Calculated properties

r²SCAN run on WNiB [Pnma, No. 62], (112) surface plane, spin-unpolarized finished: work function = 4.99 eV
r²SCAN run on Zr₂NiAs₂ [P6₃/mmc, No. 194], (101̄3) surface plane, spin-unpolarized finished: work function = 4.13 eV
r²SCAN run on CsCl-type cadmium oxide, (310) surface plane finished: work function = 4.92 eV
r²SCAN run on LuScVFe3 [Cmc21], (110) surface finished: work function = 3.28 eV
r²SCAN run on RuSb₂O₆ [P4₂/mnm, No. 136], (101) surface plane finished: work function = 4.71 eV
r²SCAN run on ScTi₄Mn₂ [I4/mmm, No. 139], (103) surface plane finished: work function = 3.66 eV
GGA-PBEsol run on CaCoN [P4₂/mmc, No. 131], (001) surface plane finished: work function = 1.63 eV
r²SCAN run on TaRhCu [Cmcm, No. 63], (100) surface plane finished: work function = 4.84 eV
r²SCAN run on Hf3O [R-3c], (11-26) surface finished: work function = 3.44 eV
r²SCAN run on Mg₂Mn₂C₃ [C2/m, No. 12], (201) surface plane finished: work function = 3.23 eV
r²SCAN run on germanium (Ge) [I4₁/a, No. 88], (110) surface plane finished: work function = 4.65 eV; vs expt.: Ge (diamond, Fd-3m): work function = 5 eV
r²SCAN run on V₃CoNi₂Si₃ [P2₁/c, No. 14], (110) surface plane finished: work function = 4.50 eV